AgCuBr4 (C2/c) by r²SCAN+rVV10 -> cell volume per atom 27 Å3/atom
CsRb2OCl (Amm2) by r²SCAN+rVV10 -> cell volume per atom 32 Å3/atom
orthorhombic strontium silver antimonide (Sr2AgSb) (Amm2) by r²SCAN+rVV10 -> cell volume per atom 32 Å3/atom
monoclinic sodium strontium plutonium oxide (NaSr2PuO6) (P21/c) by r²SCAN+U -> cell volume per atom 15 Å3/atom
monoclinic indium bismuth telluride (In5Bi2Te) (Cm) by r²SCAN+rVV10 -> cell volume per atom 29 Å3/atom
hexagonal Hf-Zr-Au-Ga compound HfZrAu2Ga2 (P-6m2) by DFT (r2SCAN) -> cell volume per atom 18 Å3/atom
tetragonal calcium manganese copper arsenide (Ca2MnCu3As4) (P-4m2) by DFT (r2SCAN) -> cell volume per atom 18 Å3/atom
monoclinic cesium indium neptunium selenide (CsInNpSe3) (P21/m) by r²SCAN+rVV10 -> cell volume per atom 34 Å3/atom